Computed values

Li2MgI4 (space group Cmmm) was studied in GGA-PBEsol (remark: without LO-TO splitting), where its highest Γ-point phonon frequency equals 303 cm⁻¹.
Within RS-DDH, C6H6IP (space group P21/m, No. 11) (at 1 GPa) is found to have a calculated band-gap energy of 4.37 eV.
Within MACE-MPA-0 (machine-learned potential), TiIr2Al5 (space group I4/mmm, No. 139) is found to have a stiffness matrix element C44 of 81.52 GPa, a Poisson's ratio (Hill) of 0.250, a longitudinal wave speed cL in a polycrystal of 5.695 km/s, a polycrystalline transverse sound velocity of 3.287 km/s and an elastic Debye temperature θD of 440.6 K.
Within r²SCAN, Cs3SeO4F (space group I4/mcm) is found to have a mean atomic volume of 22.5 Å³/atom.
Within DFT-LDA, MnPb2 (space group I4/mcm) (remark: not the ground state) is found to have a Poisson's ratio (Hill) of 0.271, a longitudinal wave speed cL in a polycrystal of 2.965 km/s, a polycrystalline transverse sound velocity of 1.661 km/s and an elastic Debye temperature θD of 199.7 K.
Ba2YFe3O8 (space group P4/mmm, No. 123) was studied in GAM, where its near-Fermi-level density of states (DOS, window half-width ≈ 0.4 eV) equals 0.258 states/eV per atom, its DOS spin polarization near EF equals -52.52 % and its largest atomic spin magnetic moment equals 3.919 Bohr magnetons. In experiments on it, the ordered moment is 3.8 μB (for Fe, 10 K, neutron diffraction).
Within DD-RSH-CAM, AlBiO3 (space group C2/m, No. 12) (on the lattice of ScBiO3) is found to have a calculated minimum vertical band gap of 5.646 eV.
CuZnS2O8 (space group C2/m) (+2.25% biaxial strain in the (001) plane) was studied in SevenNet-l3i5 (machine-learned potential), where its mean atomic volume equals 12.0 Å³/atom.
Ta4NbSe10 (space group Cm, No. 8) was studied in vdW-DF-cx, where its near-Fermi-level density of states (DOS, window half-width ≈ 0.4 eV) equals 0.634 states/eV per atom.
Within BEEF-vdW, Zr2CdC (space group P63/mmc) is found to have a mean atomic volume of 18.6 Å³/atom.
Within GGA-PBEsol, MoZrTi2O8 (space group P422, No. 89) (at 1.5 GPa) is found to have a near-Fermi-level density of states (DOS, window half-width ≈ 0.4 eV) of 0.238 states/eV per atom, a DOS spin polarization near EF of 43.11 % and a largest atomic spin magnetic moment of 1.507 Bohr magnetons.
C9H8ClNO3 (space group P-1, No. 2) (at 3 GPa) was studied in evGW0@r²SCAN, where its calculated band-gap energy equals 5.36 eV.